compound & symmetry & method & result \\
\hline
NiPtSi & P4/nmm, No. 129 & GGA-PBEsol & energy of formation -0.71 eV/atom \\
LiBSe2 & I-42d & GGA-PBEsol & theoretical band gap 1.81 eV \\
In2BPBi2 & I-4m2 & PET-OMAD-S (machine-learned potential) & elastic constant C44 27.61 GPa; highest zone-centre vibration of the computed cell 434.9 cm⁻¹; Poisson's ratio (Hill average) 0.342; longitudinal speed of sound in a polycrystal 3.368 km/s; transverse speed of sound in a polycrystal 1.652 km/s; elastic Debye temperature 183.3 K \\
Ti2Fe3As2 & R3m, No. 160 & DSH & theoretical band gap 1.64 eV \\